With N12-SX, we obtain for C₂ClNO (P-1) (pressure: 1 GPa) (remark: doubtful) a hole effective mass mh* harmonically averaged over directions of 5.021 m0.
With r2SCAN meta-GGA, we obtain for InScS₂ (R3m) a V/N of 23 Å³/atom.
With HSEsol, we obtain for alpha-B a computed direct band gap of 2.425 eV. Experiment gives B (amorphous) a smallest direct gap of 2.08 eV (298 K, onset of direct absorption, tentative assignment, 0.37 um film, optical absorption).
Calculations on B2 AlNi with HSE06 hybrid DFT yield a mean density of states in a window of roughly ±0.2 eV centred on EF of 0.299 states/eV per atom and a Fermi velocity averaged over the Fermi surface of 10.10 10⁵ m/s.